Calculated properties

Compound	Space group	System	Method	Remark	Result
OsAl	Pm3̄m	Na atom occupying an Al lattice site (Na_Al), chemical potentials bounded by the elemental phases or spontaneous vacancy formation, competing compounds not considered	r2SCAN	not checked against measurements	solution energy of Na under Os-rich conditions, relative to bulk Na 4.04 eV; solution energy of Na under Al-rich conditions, relative to bulk Na 4.92 eV
clean RuO₂(110) surface	-	ordered monolayer of the thiol C4H10S (R-SH → RS* + H*, R = butyl, H* on a surface anion), molecular coverage 5.1 nm⁻², 2 per periodic cell	rev-vdW-DF2	this kind of calculation missed its lab check; r2SCAN+rVV10's magnetism here may be an artefact; such tilts were far too large; without spin, though the layer may be magnetic	average tail tilt angle from the surface normal 12.5 deg
reaction Al(iPr-amd)(CH₃)₂* → Al(CH₃)₂* + iPr-amd* on Al-terminated NiAl(100)	-	iPr-amd: N,N'-diisopropylacetamidinate	RPBE//rev-vdW-DF2	this method puts whole depositions too far uphill	reaction energy at infinite separation of the adsorbed species -1.24 eV
clean Rh(111) surface	-	C atom (in C3NiO3; bonded to O and Ni, and to Rh of the surface; one of 2 alike) of the adsorbed product of the step Ni(CO)4 → Ni(CO)3* + CO*, coverage 1.01 × 10¹⁴ cm⁻²	PBEsol ΔSCF on r2SCAN+rVV10 geometries	not checked against measurements; the product may have lower forms	C 1s CLS with the bare substrate's work function added, vs. gaseous Ni(CO)₄ (C site bonded to O and Ni) -2.93 eV
HfZrO₄ (HZO)	Pc	Sb atom occupying a Hf lattice site (Sb_Hf), polar orthorhombic phase, Hf and Zr in alternate (001) planes, charge 0, spin 1/2, about C1 symmetry, nucleus: O with 1 Hf at 2.06 Å and 2 Zr at 2.06 to 2.18 Å, 2.59 Å from the atom with the most spin	HSE06	this charge is never the stable one	smallest-magnitude principal value of the ¹⁷O hyperfine tensor -27.2 MHz; principal component of A(¹⁷O) with the second-largest magnitude -27.2 MHz; oxygen-17 hyperfine interaction tensor eigenvalue farthest from zero -43.4 MHz; core-polarization contribution to the ¹⁷O isotropic hyperfine coupling constant 3.74 MHz
amorphous ternary oxide containing indium and zinc in a mole ratio of 1 to 5	-	O atom (bonded to 1 In and 3 Zn at 1.88 to 2.15 Å), defect-free, melt-quenched sample 4	LAK on r2SCAN geometries	such values missed their lab check; a learned potential made the glass; the sign means little, as η is near 1	¹⁷O quadrupolar coupling constant C_Q 1.88 MHz
2H-MoS2	P63/mmc	F on S's site next to Re on Mo's site, 2H polytype, at the measured lattice, charge 0, atom: Re with 5 S at 2.31 to 2.37 Å and 1 F at 2.94 Å, part of the defect	PBEsol ΔSCF on r2SCAN geometries	such values missed their lab check, which had only other elements; the frozen core may make Re's shifts too large	Re 4f core-level binding energy shift relative to substitutional Re on the Mo site in charge state +1 -1.42 eV
hydroxylated (101) face of α-cristobalite SiO₂ with 4.9 OH nm⁻² present as single silanols	-	band of the O-H stretch of hydrogen-bonded OH bonded to Si (one mode per cell) at the reacting site after the step O-Hf(C5H5)(OH)2* + H2O → O-Hf(OH)3* + CpH (earlier: HfCp(NMe2)3 binds at O-H and loses NMe2 as HNMe2, then H2O replaces the grafted group's NMe2 with OH, releasing HNMe2 (twice)), slab model with a cell area of 1.6 nm²	r2SCAN+rVV10	the product may have lower forms	mean bond length ⟨r⟩ of the stretching bonds 0.994 angstrom; Cartesian IFC between the bonded atoms in the bond direction 34.9 eV/Å²; hydrogen-bonded H···O separation 1.66 angstrom